Calculated properties

gas-phase dissociative ionization e⁻ + Cu(nacnac)(N2) → Cu(N2) + nacnac⁺ (rearranged) + 2 e⁻, nacnac: N,N'-dimethyl-2,4-pentanediiminato
functional: B2GP-PLYP-D3(BJ)//ωB97X-D3(BJ)
remark: not checked against measurements; a ligand is only loosely held, with no true bond
thermochemical threshold energy at 0 K: 8.73 eV

gas-phase EI fragmentation e⁻ + SnH<sub>3</sub>{N(SiMe3)2} → SnH<sub>3</sub>⁺ + •N(SiMe3)2 + 2 e⁻, hmds: bis(trimethylsilyl)amido
functional: PBE0-D3(BJ)//ωB97X-D3(BJ)
remark: not checked against measurements
thermochemical threshold energy at 0 K: 10.91 eV

the gas-phase dissociative ionization e⁻ + CoCp(CO)(NCMe) → Co(CO)(NCMe)⁺ + Cp + 2 e⁻, NCMe: acetonitrile
functional: r²SCAN-D4//ωB97X-D3(BJ)
remark: not checked against measurements; a ground state's spin is unsure
thermochemical threshold energy at 0 K: 9.01 eV

gas-phase ion-pair formation e⁻ + MnCp(C2Me2)(CO) → Mn(C2Me2)(CO)⁺ + Cp⁻ + e⁻, C2Me2: 2-butyne
functional: B2GP-PLYP-D3(BJ)//ωB97X-D3(BJ)
remark: not checked against measurements; a ground state's spin is unsure; spin-contaminated
thermochemical threshold energy at 0 K: 7.29 eV

the gas-phase dissociative ionization e⁻ + GaCl2(NMe2) → GaCl2 + NMe2⁺ (rearranged) + 2 e⁻
functional: r²SCAN-D4//ωB97X-D3(BJ)
remark: not checked against measurements
thermochemical threshold energy at 0 K: 8.89 eV

DD process e⁻ + BBr<sub>3</sub>(THF) → BBr<sub>3</sub>⁻ + THF⁺ + e⁻ in the gas phase, thf: tetrahydrofuran
functional: CCSD(T)//ωB97X-D3(BJ)
remark: not checked against measurements
thermochemical threshold energy at 0 K: 9.38 eV

gas-phase dissociative electron attachment e⁻ + GaMe2(iPr-amd) → GaMe2 + iPr-amd⁻, iPr-amd: N,N'-diisopropylacetamidinato
functional: ωB97M-V//ωB97X-D3(BJ)
remark: not checked against measurements
thermochemical threshold energy at 0 K: 2.38 eV

the gas-phase dissociative ionization e⁻ + CF3CHFCF3 → CF3CHFCF2⁺ + F + 2 e⁻, parent molecule: 1,1,1,2,3,3,3-heptafluoropropane
functional: CCSD(T)//ωB97X-D3(BJ)
thermochemical threshold energy at 0 K: 14.05 eV

the gas-phase dissociative electron attachment e⁻ + Mn(OH)(Me-amd) → Mn(Me-amd) + OH⁻, Me-amd: N,N'-dimethylacetamidinato
functional: PBE0-D3(BJ)//ωB97X-D3(BJ)
remark: not checked against measurements
thermochemical threshold energy at 0 K: 2.71 eV

gas-phase dissociative electron attachment e⁻ + BH(tBu)2 → B(tBu)2⁻ + H
functional: CCSD(T)//ωB97X-D3(BJ)
remark: not checked against measurements; a ground state's spin is unsure
thermochemical threshold energy at 0 K: 4.20 eV

the gas-phase dissociative electron attachment e⁻ + LaCl3(OMe2) → LaCl3⁻ + Me2O
functional: CCSD(T)//ωB97X-D3(BJ)
remark: not checked against measurements
thermochemical threshold energy at 0 K: -0.25 eV

gas-phase dissociative electron attachment e⁻ + Y(NH2)(OiPr)2 → Y(OiPr)2 + NH2⁻
functional: ωB97M-V//ωB97X-D3(BJ)
remark: not checked against measurements
thermochemical threshold energy at 0 K: 3.43 eV

gas-phase ion-pair formation e⁻ + Co(acac)(CO) → Co(CO)⁺ + acac⁻ + e⁻, acac: acetylacetonato
functional: ωB97M-V//ωB97X-D3(BJ)
remark: not checked against measurements
thermochemical threshold energy at 0 K: 8.41 eV

gas-phase dissociative ionization e⁻ + YCp2(SH) → YCp(SH)⁺ + Cp + 2 e⁻
functional: B2GP-PLYP-D3(BJ)//ωB97X-D3(BJ)
remark: not checked against measurements
thermochemical threshold energy at 0 K: 10.27 eV

the gas-phase dissociative ionization e⁻ + SiF3(OAc) → SiF3 + OAc⁺ (rearranged) + 2 e⁻
functional: CCSD(T)//ωB97X-D3(BJ)
remark: not checked against measurements
thermochemical threshold energy at 0 K: 13.14 eV

gas-phase ion-pair formation e⁻ + BH(tBu)2 → B(tBu)2⁺ + H⁻ + e⁻
functional: r²SCAN-D4//ωB97X-D3(BJ)
remark: not checked against measurements
thermochemical threshold energy at 0 K: 9.05 eV

EI channel yielding rearranged C5HF6O2⁺ and neutral PdH from gas-phase PdH(C5HF6O2), with 2 electrons outgoing, hfac: hexafluoroacetylacetonato
functional: r²SCAN-D4//ωB97X-D3(BJ)
remark: not checked against measurements
thermochemical threshold energy at 0 K: 13.12 eV

gas-phase dissociative ionization e⁻ + Zr(OMe)4(NHMe2) → Zr(OMe)3(NHMe2) + OCH3⁺ (rearranged) + 2 e⁻
functional: PBE0-D3(BJ)//ωB97X-D3(BJ)
remark: not checked against measurements
thermochemical threshold energy at 0 K: 11.97 eV

gas-phase dissociative ionization e⁻ + Co(CO)(NO)(py) → Co(NO)(py) + CO⁺ + 2 e⁻, py: pyridine
functional: r²SCAN-D4//ωB97X-D3(BJ)
remark: not checked against measurements; the double hybrid and the other functionals disagree
thermochemical threshold energy at 0 K: 14.77 eV

the gas-phase dissociative ionization e⁻ + Si(NMe2)3(OEt) → Si(NMe2)2(OEt) + NMe2⁺ (rearranged) + 2 e⁻
functional: B2GP-PLYP-D3(BJ)//ωB97X-D3(BJ)
remark: not checked against measurements
thermochemical threshold energy at 0 K: 10.00 eV

gas-phase dissociative ionization e⁻ + MgCp(CF3) → MgCp + CF3⁺ + 2 e⁻
functional: B2GP-PLYP-D3(BJ)//ωB97X-D3(BJ)
remark: not checked against measurements
thermochemical threshold energy at 0 K: 11.99 eV

gas-phase dissociative electron attachment e⁻ + MoO2(NH2)(iPr-amd) → MoO2(NH2)⁻ + iPr-amd, iPr-amd: N,N'-diisopropylacetamidinato
functional: B2GP-PLYP-D3(BJ)//ωB97X-D3(BJ)
remark: not checked against measurements
thermochemical threshold energy at 0 K: 2.66 eV

gas-phase dissociative ionization e⁻ + Al(EtCp)Me2 → Al(EtCp)Me⁺ + CH3 + 2 e⁻
functional: CCSD(T)//ωB97X-D3(BJ)
remark: not checked against measurements
thermochemical threshold energy at 0 K: 8.22 eV

gas-phase dissociative electron attachment e⁻ + Cu(acac)(PMe3) → Cu(PMe3)⁻ (as loosely held pieces) + acac, acac: acetylacetonato
functional: r²SCAN-D4//ωB97X-D3(BJ)
remark: not checked against measurements
thermochemical threshold energy at 0 K: 4.02 eV

the gas-phase dissociative ionization e⁻ + Sc(OAc)3 → Sc(OAc)2 + OAc⁺ (rearranged) + 2 e⁻
functional: r²SCAN-D4//ωB97X-D3(BJ)
remark: not checked against measurements
thermochemical threshold energy at 0 K: 13.48 eV

the gas-phase ion-pair formation e⁻ + ZrCl2(NMe2)2 → ZrCl2(NMe2)⁻ + NMe2⁺ (rearranged) + e⁻
functional: PBE0-D3(BJ)//ωB97X-D3(BJ)
remark: not checked against measurements
thermochemical threshold energy at 0 K: 8.90 eV

gas-phase ion-pair formation e⁻ + Nb(NMe2) → Nb⁻ + NMe2⁺ (rearranged) + e⁻
functional: r²SCAN-D4//ωB97X-D3(BJ)
remark: not checked against measurements; an atom's spin-orbit lowering may be too small
thermochemical threshold energy at 0 K: 8.86 eV

the gas-phase ion-pair formation e⁻ + VO(OEt)3 → V(OEt)3⁺ + O⁻ + e⁻
functional: PBE0-D3(BJ)//ωB97X-D3(BJ)
remark: not checked against measurements
thermochemical threshold energy at 0 K: 10.94 eV

gas-phase dissociative ionization e⁻ + Cu(acac)(py) → Cu(acac) + pyridine⁺ + 2 e⁻, acac: acetylacetonato, py: pyridine
functional: B2GP-PLYP-D3(BJ)//ωB97X-D3(BJ)
remark: not checked against measurements
thermochemical threshold energy at 0 K: 10.57 eV

gas-phase dissociative electron attachment e⁻ + La(NMe2)2(OH) → La(NMe2)2⁻ + OH
functional: B2GP-PLYP-D3(BJ)//ωB97X-D3(BJ)
remark: not checked against measurements
thermochemical threshold energy at 0 K: 4.57 eV

dissociative (e,2e) ionization of gas-phase Cr(CO)<sub>5</sub>(OH<sub>2</sub>) to H<sub>2</sub>O⁺ and neutral Cr(CO)<sub>5</sub>
functional: r²SCAN-D4//ωB97X-D3(BJ)
remark: not checked against measurements
thermochemical threshold energy at 0 K: 13.18 eV

gas-phase dissociative ionization e⁻ + ReO(NMe2) → ReO + NMe2⁺ (rearranged) + 2 e⁻
functional: CCSD(T)//ωB97X-D3(BJ)
remark: not checked against measurements; some of this molecule's thresholds have a large triples correction; a ground state's spin is unsure; lacks the spin-orbit correction
thermochemical threshold energy at 0 K: 9.63 eV